DFT results

According to r2SCAN+U+rVV10, the (110) surface of GaVO4 (Cmcm) (on: cation) (remark: with the H2O split) has an adsorption energy of H2O on a metal or metalloid ion of -2.68 eV.
At the r2SCAN level, a tetragonal Ba2CuTa3O10(001) slab (P4/mmm, tetragonal) shows an adsorption energy of H2O on a metal or metalloid ion of -0.93 eV, an adsorption energy of NH3 on a metal or metalloid ion of -1.29 eV and an adsorption energy of H2O on a metal or metalloid ion less that of NH3 of 0.35 eV.
At the r2SCAN level, the (001) surface of orthorhombic CuGeO3 (Pmma) (on: cation) shows an adsorption energy of H2O on a metal or metalloid ion of -0.44 eV, an adsorption energy of NH3 on a metal or metalloid ion of -0.49 eV and an adsorption energy of H2O on a metal or metalloid ion less that of NH3 of 0.06 eV.
According to r2SCAN+U, a triclinic NiPtO3(01-2) slab (P-1, triclinic) (on: cation) (remark: with the H2O split) has an adsorption energy of H2O on a metal or metalloid ion of -2.34 eV.
According to r2SCAN+U, a cubic Cr5O12(100) slab (Ia-3d, cubic) has an adsorption energy of H2O on a metal or metalloid ion of -1.39 eV, an adsorption energy of NH3 on a metal or metalloid ion of -1.70 eV and an adsorption energy of H2O on a metal or metalloid ion less that of NH3 of 0.32 eV.
At the r2SCAN+U level, a triclinic CuCrMo2O8(1-11) slab (P-1, triclinic) (on: cation) shows an adsorption energy of H2O on a metal or metalloid ion of -1.62 eV, an adsorption energy of NH3 on a metal or metalloid ion of -1.88 eV and an adsorption energy of H2O on a metal or metalloid ion less that of NH3 of 0.26 eV.
According to r2SCAN, a green phase BaY2CuO5(011) slab (on: cation) (remark: with the H2O split) has an adsorption energy of H2O on a metal or metalloid ion of -2.13 eV and an adsorption energy of CO on a metal or metalloid ion less that of H2O of 1.26 eV.
According to r2SCAN, a monoclinic Bi14Mo5O36(100) slab (C2, monoclinic) has an adsorption energy of H2O on a metal or metalloid ion of -0.63 eV, an adsorption energy of NH3 on a metal or metalloid ion of -0.65 eV and an adsorption energy of H2O on a metal or metalloid ion less that of NH3 of 0.02 eV.
According to r2SCAN+U, a monoclinic MoTeO6(110) slab (C2/c, monoclinic) (on: cation) (remark: with the H2O split) has an adsorption energy of H2O on a metal or metalloid ion of -1.56 eV and an adsorption energy of H2O on a metal or metalloid ion less that of NH3 of 0.18 eV.
At the r2SCAN+U level, the (103) surface of NiRh2O4 (Imma) (on: cation) (remark: with the H2O split) shows an adsorption energy of H2O on a metal or metalloid ion of -1.38 eV and an adsorption energy of H2O on a metal or metalloid ion less that of NH3 of 0.49 eV.
According to r2SCAN+U, a monoclinic Rh2Mo3O12(100) slab (C2/c, monoclinic) (on: cation) has an adsorption energy of H2O on a metal or metalloid ion of -1.53 eV, an adsorption energy of NH3 on a metal or metalloid ion of -2.28 eV and an adsorption energy of H2O on a metal or metalloid ion less that of NH3 of 0.75 eV.
At the r2SCAN level, a trigonal PbTcO3(10-10) slab (P31c, trigonal) (on: cation) (remark: with the H2O split) shows an adsorption energy of H2O on a metal or metalloid ion of -1.22 eV and an adsorption energy of CO on a metal or metalloid ion less that of H2O of 0.02 eV.
According to r2SCAN+U, a ramsdellite MnO2(100) slab (on: cation) has an adsorption energy of H2O on a metal or metalloid ion of -1.13 eV, an adsorption energy of NH3 on a metal or metalloid ion of -1.51 eV and an adsorption energy of H2O on a metal or metalloid ion less that of NH3 of 0.38 eV.
According to r2SCAN, an orthorhombic RhBO3(100) slab (Pnma, orthorhombic) has an adsorption energy of H2O on a metal or metalloid ion of -1.80 eV, an adsorption energy of NH3 on a metal or metalloid ion of -2.21 eV and an adsorption energy of H2O on a metal or metalloid ion less that of NH3 of 0.41 eV.
According to r2SCAN+U, a rhombohedral TlFe(BO3)2(10-14) slab (R-3, rhombohedral) (on: cation) has an adsorption energy of H2O on a metal or metalloid ion of -1.07 eV, an adsorption energy of NH3 on a metal or metalloid ion of -1.28 eV and an adsorption energy of H2O on a metal or metalloid ion less that of NH3 of 0.21 eV.
According to r2SCAN+U, a triclinic CuTiO3(111) slab (P-1, triclinic) (on: cation) has an adsorption energy of H2O on a metal or metalloid ion of -0.86 eV, an adsorption energy of NH3 on a metal or metalloid ion of -1.25 eV and an adsorption energy of H2O on a metal or metalloid ion less that of NH3 of 0.39 eV.
According to r2SCAN+U, a monoclinic TiO2(001) slab (C2/m, monoclinic) (on: cation) has an adsorption energy of H2O on a metal or metalloid ion of -0.79 eV, an adsorption energy of NH3 on a metal or metalloid ion of -1.03 eV and an adsorption energy of H2O on a metal or metalloid ion less that of NH3 of 0.24 eV.
At the r2SCAN+U level, an orthorhombic WO3(010) slab (Pmn21, orthorhombic) (on: cation) shows an adsorption energy of H2O on a metal or metalloid ion of -0.93 eV, an adsorption energy of NH3 on a metal or metalloid ion of -1.27 eV and an adsorption energy of H2O on a metal or metalloid ion less that of NH3 of 0.34 eV.
At the r2SCAN level, a cubic HfV2O7(100) slab (Pa-3, cubic) (on: cation) shows an adsorption energy of H2O on a metal or metalloid ion of -1.08 eV, an adsorption energy of NH3 on a metal or metalloid ion of -1.42 eV and an adsorption energy of H2O on a metal or metalloid ion less that of NH3 of 0.34 eV.